crystal & symmetry & functional & remark & heat of formation [eV atom⁻¹] & experimental value \\
\hline
Na2TiO3 & C2/c & LAK & doubtful: it includes the strain energy of another functional's geometry & -2.75 & Na2TiO3 (phase not stated): formation enthalpy -1591.2 kJ/mol (298 K) \\